{"compound": "O vacancy with extra NH, near the a-SiO2/a-InGaZnO4 interface", "system": "2.2 Å into the amorphous InGaZnO4 from interface 1", "method": "r²SCAN", "remark": "one site in one model; a metastable level in HSE06; the glass itself may hold the carrier; the passivant doesn't stay bonded at the defect; the defect moves or rebonds away from this site; includes a wider rearrangement of the stack; the same calculation in HSE06 missed its lab check", "transition level above valence band of amorphous InGaZnO4 (+3/+2) [eV]": 0.72}
{"compound": "Mg replacing Ga near the interface of an amorphous Al2O3 layer on amorphous InGaZnO4", "system": "0.2 Å into the amorphous InGaZnO4 from interface 2, at a site bonded to 5 O", "method": "HSE06", "remark": "one site in one model; the glass itself may hold the carrier; involves a charge at which the stack's own anions bond to each other; this method missed its lab check", "transition level above valence band of amorphous InGaZnO4 (+1/-1) [eV]": 1.74, "transition level below conduction band of amorphous InGaZnO4 (+1/-1) [eV]": 0.88, "transition level above valence band of amorphous Al2O3 (+1/-1) [eV]": 1.61, "transition level below conduction band of amorphous Al2O3 (+1/-1) [eV]": 3.82}
{"compound": "interstitial oxygen near the interface between amorphous HfO2 and the underlying amorphous InGaZnO4", "system": "6.1 Å into the amorphous InGaZnO4 from interface 1, bonded to 1 In + 1 O + 1 Zn at charge 0, bonded to 3 Ga + 1 In at charge -2", "method": "TASK", "remark": "one site in one model; a metastable level in HSE06; the glass itself may hold the carrier; the same calculation in HSE06 missed its lab check", "transition level above valence band of amorphous InGaZnO4 (-1/-2) [eV]": 0.05}